Simulation summary

According to r2SCAN+rVV10, SiH4 adsorbed on bare NiAl(110) (coverage 1.08 per nm², intact) (remark: partly dissociated, with a bond stretched by over 18%) has a minimum Si-Ni distance between adsorbate Si and surface Ni of 2.30 Å, a minimum H-Ni distance between adsorbate H and surface Ni of 1.54 Å and a largest change in Si–H bond distance upon adsorption of 0.293 Å.
At the rev-vdW-DF2 level, cyclo[CH(SiH2)CHCHCHCH] adsorbed on δ-phase Ni2Si(100) with Ni termination (axes b < a < c) shows a nearest surface Ni distance from adsorbate Si of 2.27 Å, a minimum Si-Si bond length between adsorbate and surface of 2.83 Å, a nearest surface Ni distance from adsorbate H of 1.66 Å, a nearest surface Ni distance from adsorbate C of 2.08 Å, a d_Si–H of the adsorbed species of 1.65 Å and a d_Si–C of the adsorbed species of 1.93 Å.
At the rev-vdW-DF2 level, SiHI2 on Ni/Si-terminated NiSi(111) with preadsorbed Cp (1.9 nm⁻²) (1.54 nm² cell) shows a nearest surface Ni distance from adsorbate Si of 2.21 Å, a minimum Si-Si bond length between adsorbate and surface of 2.92 Å, a nearest surface Si distance from adsorbate I of 2.91 Å, a longest intra-adsorbate I-Si bond length of 2.65 Å and a d_Si–H of the adsorbed species of 1.51 Å.